Calculated properties

transition-state theory on optB88-vdW//r2SCAN+rVV10 predicts that H2O adsorbed on a full inhibitor layer of ethanol (bound by EtOH + OH* → C2H5O* + H2O; 3.4 per nm²) on a-SiO2 slab with 4.1 surface OH per nm² (1.45 nm² cell) (remark: r2SCAN+rVV10 missed its lab check on layers' densities and losses; one patch of a glass that a learned potential made; the slab has a lower form) has an Arrhenius E_des for intact molecular desorption at 250 °C of 0.50 eV, a 150 °C rate constant for desorption as the intact molecule, as log10(k/s⁻¹) of 10.5, a 250 °C rate constant for desorption as the intact molecule, as log10(k/s⁻¹) of 11.7, a 350 °C rate constant for desorption as the intact molecule, as log10(k/s⁻¹) of 12.4 and a 450 °C rate constant for desorption as the intact molecule, as log10(k/s⁻¹) of 13.0.

transition-state theory on HSE06-D3(BJ)//r2SCAN+rVV10 predicts that tricarbonyl(trimethylenemethane)ruthenium adsorbed on a full inhibitor layer of (dimethylamino)trimethylsilane (bound by SiMe3(NMe2) + H* → SiC3H9* + C2H7N; 2.7 per nm²) on amorphous Al2O3 with 7.2 OH per nm² (1.11 nm² cell) (remark: not checked against measurements; one patch of a glass that a learned potential made; the slab has a lower form; with estimated vibrations) has an Arrhenius E_des for intact molecular desorption at 250 °C of 0.59 eV, a 150 °C rate constant for desorption as the intact molecule, as log10(k/s⁻¹) of 10.5, a 250 °C rate constant for desorption as the intact molecule, as log10(k/s⁻¹) of 11.9 and a 350 °C rate constant for desorption as the intact molecule, as log10(k/s⁻¹) of 12.8.